Within rev-vdW-DF2, Al(CH3)Cl2 on Rh(111) is found to have a minimum bond length from adsorbed-species aluminum to surface rhodium of 2.47 angstrom, a minimum bond length from adsorbed-species chlorine to surface rhodium of 2.44 angstrom, a d(Al–C) in the adsorbate of 1.96 angstrom, a d(C–H) in the adsorbate of 1.10 angstrom and a d(Al–Cl) in the adsorbate of 2.28 angstrom.
Within rev-vdW-DF2, Al/Rh-terminated RhAl(110) with adsorbed Al(CH3)Cl is found to have a minimum bond length from adsorbed-species aluminum to surface rhodium of 2.56 angstrom, a shortest aluminum-aluminum bond from adsorbate to surface of 2.83 angstrom, a minimum bond length from adsorbed-species chlorine to surface aluminum of 2.50 angstrom, a d(Al–C) in the adsorbate of 1.96 angstrom, a d(C–H) in the adsorbate of 1.10 angstrom and a d(Al–Cl) in the adsorbate of 2.30 angstrom.